{"compound": "trigonal CsAgSnCl₆", "space_group": "P312", "system": "+6.75% shear strain between [11-20] and [1-100]", "method": "PET-MAD-S 1.6 (machine-learned potential)", "strain energy [meV atom⁻¹]": 1.575, "shear stress [GPa]": 0.216}